Calculated properties

DFT (PBEsol) predicts that B substituting for C in a sheet of LiCN4H2O (1 in 4) has a net spin magnetisation per cell of 1 Bohr magnetons and a highest spin magnetic moment among all atomic sites of 0.090 Bohr magnetons.